Calculated properties

* MgRh2Bi4 in #166, Ag dopant on a Mg site (Ag_Mg), 1/4 substitution: r²SCAN density of states N(E) averaged over approximately EF ± 0.4 eV 0.528 states/eV per atom
* SnGe7Si4 in Pm, neutral Ge vacancy (site 2 of 7), 24-atom cell, from the pure elements: HSE (remark: doubtful: it includes the strain energy of another functional's geometry) defect formation enthalpy ΔHf 2.79 eV
* Mg7BeC16 in #71, two solute atoms far from each other: HSE calculated maximum gap around the Fermi energy 3.584 eV, calculated E_gap (HOMO-LUMO) 3.584 eV, energy change ΔE on forming the pair from isolated defects 1.580 eV
* Ca3PdZn8 in #12: r²SCAN density of states N(E) averaged over approximately EF ± 0.4 eV 0.395 states/eV per atom
* thortveitite-type Sc2Si2O7, Sb dopant on a Sc site (Sb_Sc), doped with 12.5% antimony: M05 calculated maximum gap around the Fermi energy 5.749 eV, calculated E_gap (HOMO-LUMO) 5.749 eV
* In3BiTe in P21/m: GGA-PBEsol B0 23 GPa
* RuCo2Ni in #160, (11-20)-oriented surface, film 7.6 angstroms in thickness: r²SCAN (remark: doubtful) E_vac − EF 4.31 eV
* Nb3SnC in #63: MS-B86bl volume per atom 16.2 Å^3/atom
* Ba2Y2Bi2S in #139, (1 0 0)-oriented surface, film 12.9 angstroms in thickness: r2SCAN+SOC E_vac − EF 2.61 eV
* AuCu5Sn4 in P1, neutral Cu interstitial, 30-atom cell, from the pure elements: DFT-LDA (remark: doubtful: it includes the strain energy of another functional's geometry) defect formation enthalpy ΔHf -0.52 eV
* L12 VPt3, (3 1 1)-oriented surface, film 4.7 angstroms in thickness: GGA-PBEsol ⟨dNN⟩ 2.423 Å, film thickness t from the outermost nuclear positions 3.064 Å, shortest interatomic distance 2.328 Å
* Cd2Si2Sb3As in C2: SevenNet-l3i5 (machine-learned potential) volume per atom 29.6 Å^3/atom